Simulation summary

- ordered NbSe₁.₅S₀.₅, sheet: rSCAN (remark: doubtful: it includes the strain energy of another functional's geometry) energy of mixing from NbS2 and NbSe2 as such sheets -6.936 meV/atom
- ordered NbSe₀.₇₅S₁.₂₅, sheet: GGA-PBEsol (remark: doubtful: the cell and its end members may not have kept one structure) energy of mixing from NbS2 and NbSe2 as such sheets -5.084 meV/atom